First-principles data

optB88-vdW+U run on ilmenite-type MnNiO3 (space group R-3), -1% biaxial strain in the (0001) plane finished: net magnetic moment μ = 0.2 μ_B/atom; vs experiment: unstrained MnNiO3 (R-3): saturation moment per atom = 0.088 μB (298 K, room temperature, not ground state)
MS-B86bl run on VPt5 (space group Cmmm) finished: net magnetic moment μ = 0.2 μ_B/atom
GAM run on Ta2CrCo (space group Fm-3m), on the lattice of Ta2CrRu finished: net magnetic moment μ = 0.3 μ_B/atom
DFT (LDA) run on VCo₃Al₂ (space group P4/mmm), [001] axis strained uniaxially by +1.2% finished: net magnetic moment μ = 0.1 μ_B/atom